First-principles data

compound, symmetry, case, theory, E_strain [meV per atom], mean biaxial stress (tension positive) [GPa]
β-As2Te3, R-3m, +1.5% biaxial strain in the (0001) plane, r2SCAN+D3(BJ), 3.462, 1.298